Computed values

With HSE06, we obtain for TiWS2Te2 in P-6m2 (+2% uniaxial strain along [11-20]) a theoretical energy band gap of 0.0 eV. Calculations on ordered Mg0.75Zn0.25S0.25Te0.75 in R3m with MACE-MPA-0 (machine-learned potential) yield a lowest optical-branch frequency at the BZ center (negative for an imaginary mode) of 32.70 1/cm.